Computed values

[HSE] WCu4 in Pm: density of electronic states g(E) within roughly 0.4 eV on either side of the Fermi level = 0.431 states/eV per atom
[HSE] beta-PbO2, Cu replacing Pb (CuPb), sublattice concentration 1/8 (remark: doubtful: a missing or small moment may come from starting with too little spin, or none): total magnetization of the cell = 0.000 μ_B, maximum site-projected spin moment = 0.000 μ_B
[MS1] Na3Ca3InP4 in P63mc, Sr substituting for Na, 1 in 12 (remark: doubtful: it includes the strain energy of another functional's geometry): energy of substitution = 0.18 eV
[GGA-PBEsol] SnIrRuTi in #119, neutral Ru antisite on the Ti site (RuTi), periodic cell with 32 atoms: density of electronic states g(E) within roughly 0.4 eV on either side of the Fermi level = 0.439 states/eV per atom
[GGA-PBEsol] Al3GaSb4 in #121, Te replacing Sb (TeSb), sublattice concentration 1/20 (remark: doubtful): energy of substitution = 0.22 eV
[HSE] Ba3Ga3Si2TaO14 in P321, Zn substituting for Ga, 1 in 6: calculated largest gap near E_F = 4.416 eV, calculated electronic gap between occupied and empty levels = 0.414 eV, total magnetization of the cell = 1 μ_B, maximum site-projected spin moment = 0.358 μ_B
[WC] Cu3Au-type Ni3Pt, (311) facet, 6.5 Å slab: calculated band gap = 0.00 eV
[r2SCAN+rVV10] scheelite-type MoCaO4 in #88, Pd replacing Mo (PdMo), sublattice concentration 1/4 (remark: doubtful: it includes the strain energy of another functional's geometry): energy of substitution = 11.42 eV
[rSCAN] C15 Co2Zr: density of electronic states g(E) within roughly 0.4 eV on either side of the Fermi level = 1.203 states/eV per atom
[GW (G0W0 from PBEsol)] CdZnS2 in Pmc21: calculated band gap = 2.45 eV
[HSE] Sc8Te in #189, (10-10) facet, 14.5 Å slab (remark: doubtful: it includes the strain energy of another functional's geometry): surface formation energy = 1.41 J m⁻²
[GGA-PBEsol] Pd3Rh in #139, (100) facet, 5.8 Å slab: work function φ = 5.19 eV
[r²SCAN] Co4Ni3 in P63/m, (0001) surface, 9.9 Å film: density of electronic states g(E) within roughly 0.2 eV on either side of the Fermi level = 0.894 states/eV per atom, maximum site-projected spin moment = 2.031 μ_B
[r²SCAN] Cs2TeI4 in #139, (101) facet, 12.9 Å slab: surface formation energy = 0.07 J m⁻²
[r²SCAN] Hg2CdSeTe2 in #36, (100) facet, 13.5 Å slab: surface formation energy = 0.12 J m⁻²
[HSE] In2AsSb in #1: calculated electronic gap between occupied and empty levels = 0.188 eV
[r2SCAN+SOC] PdNbTa in #129, (100) facet, 4.9 Å slab: surface formation energy = 2.61 J m⁻²
[r2SCAN+rVV10] W7Nb in #123: density of electronic states g(E) within roughly 0.4 eV on either side of the Fermi level = 0.375 states/eV per atom
[GGA-PBEsol] VTi3O8 in #71, (001) facet, 9.7 Å slab: density of electronic states g(E) within roughly 0.2 eV on either side of the Fermi level = 0.256 states/eV per atom, spin polarization near the Fermi level = 77.42 %, maximum site-projected spin moment = 1.375 μ_B
[LDA] Li3SbO4 in P2/c (remark: doubtful: it includes the strain energy of another functional's geometry): formation energy per atom = -2.11 eV/atom
[r²SCAN] La3In2 in Immm, (010) surface, 3.7 Å film: density of electronic states g(E) within roughly 0.2 eV on either side of the Fermi level = 1.846 states/eV per atom
[EV93] Cu5Sb in C2/m, (010) surface, 3.7 Å film (remark: doubtful): density of electronic states g(E) within roughly 0.2 eV on either side of the Fermi level = 0.320 states/eV per atom
[MS0] GaPtSc in #189, W replacing Sc (WSc), with 11.1% tungsten: density of electronic states g(E) within roughly 0.4 eV on either side of the Fermi level = 0.509 states/eV per atom
[r²SCAN] Ni2Ti2HfSi3 in #6, neutral Ni antisite on the Ti site (NiTi) (9-fold site), periodic cell with 32 atoms: mean outward relaxation of the nearest neighbours around the defect = -0.037 Å, max. displacement of host atoms = 0.196 Å